Simulation summary

Task: estimate the r2SCAN+rVV10 result for C₂HCl₅ (P2₁/c).
Answer: heat of formation -0.3 eV atom⁻¹

Task: estimate the HSE06 hybrid DFT result for HfSe₂I₂ (C2/m).
Answer: heat of formation -1.0 eV atom⁻¹